Calculated properties

first-order saddle point along the gas-phase oxidative-addition pathway from PtCl₂(CO)₂ + HBr to PtHBrCl₂(CO)₂, singlet path by ωB97X-D3(BJ) → length of the breaking Br–H bond 1.78 angstrom, Mayer bond order (MBO) of the Br–H bond being broken 0.47, Pt-Br distance (forming bond) 2.62 angstrom, Mayer bond order of the forming Pt-Br bond 0.47, Pt-H distance (forming bond) 1.66 angstrom, Mayer bond order of the forming Pt-H bond 0.50
the gas-phase oxidative addition Co(CO)2(NO) + HBr → CoHBr(CO)2(NO) by ωB97X-D3(BJ) (remark: spin-contaminated; the path may end in a higher isomer of the product) → Br–H distance in the product (broken bond) 3.84 angstrom, MBO of the broken Br–H bond in the product 0.03, interatomic distance R(Co-Br) of the newly created bond in the product 2.38 angstrom, Mayer bond order (MBO) of the newly formed Co–Br bond in the product 0.83, interatomic distance R(Co-H) of the newly created bond in the product 1.46 angstrom, Mayer bond order (MBO) of the newly formed Co–H bond in the product 0.80
transition state of the gas-phase oxidative addition Ru(C2H5)Cp(CO) + HBr → RuH(C2H5)CpBr(CO), singlet path by ωB97X-D3(BJ) → length of the breaking Br–H bond 1.44 angstrom, Mayer bond order (MBO) of the Br–H bond being broken 0.88, Ru-Br distance (forming bond) 2.65 angstrom, Mayer bond order of the forming Ru-Br bond 0.43, Ru-H distance (forming bond) 2.42 angstrom, Mayer bond order of the forming Ru-H bond 0.06